Simulation summary

When alpha-quartz SiO2 (space group P3221) (-1.6% biaxial strain in the (0001) plane) is calculated with PW91 (remark: doubtful: it includes the strain energy of another functional's geometry), the strain energy is 10.37 meV atom⁻¹. We ran PBE on ordered Hf₀.₅Zr₀.₅O₂ (space group P4̄m2) (-1% (001) biaxial strain) and found that its strain energy is 4.239 meV atom⁻¹ and its mean in-plane stress σ∥ (positive = tensile) is -5.656 GPa. We ran Stillinger-Weber (force field) on Zn2SSe (space group P-4m2) (-1% biaxial strain in the (001) plane) and found that its strain energy is 1.372 meV atom⁻¹ and its mean in-plane stress σ∥ (positive = tensile) is -1.028 GPa. We ran MACE-MPA-0 (machine-learned potential) on ordered PtGe₀.₁₂₅Si₀.₈₇₅ (space group Pm) (+4.5% [100]/[001] shear strain) and found that its strain energy is 9.053 meV atom⁻¹ and its shear stress component is 4.136 GPa. We ran PBE+D3(BJ) on Ge₅SiP₆ (space group Cm) (+2.4% [100] uniaxial strain, lateral dimensions fixed) and found that its strain energy is 1.872 meV atom⁻¹ and its uniaxial stress (tension positive) is 1.303 GPa. When V₂Co₃Cu₃ (space group C2/m) (-4.5% [001] uniaxial strain, lateral dimensions fixed) is calculated with PET-OMat-S (machine-learned potential), the strain energy is 19.09 meV atom⁻¹ and the uniaxial stress (tension positive) is -12.35 GPa. We ran PET-MAD-S 1.6 (machine-learned potential) on ordered Sc₀.₇₅In₀.₂₅N (space group I4/mmm) (+2% (001) biaxial strain) and found that its strain energy is 10.04 meV atom⁻¹ and its mean in-plane stress σ∥ (positive = tensile) is 6.628 GPa. We ran CHGNet 0.3.0 (machine-learned potential) on ZnMn₂Te₄ (space group Fd3̄m) ((111)-plane biaxial strain: +1.5%, cell clamped out of plane) and found that its strain energy is 2.899 meV atom⁻¹ and its mean in-plane stress σ∥ (positive = tensile) is 1.121 GPa.